Calculated properties

DD-r2SCANH run on ordered Cd1.5Zn0.5SnO4 in Pm, #6, neutral V_Sn defect (site 2 of 2), 28-atom simulation cell finished: total spin moment per cell = 4 μB, maximum atom-resolved spin moment = 0.764 μB
HSE06 hybrid DFT run on BaRh2Zn in R3m, #160 finished: calculated energy gap = 0.00 eV
rVV10 run on niobium trisulfide-I, vanadium on the niobium site (site 1 of 2), 1 out of 8 finished: energy of substitution = 0.77 eV
DFT (PBEsol) run on Ti3Ta2NbRu6 in I4/mmm, #139, neutral Nb_Ti defect (site 1 of 2), supercell size: 24 atoms, reference: pure elements finished: defect formation energy = 1.34 eV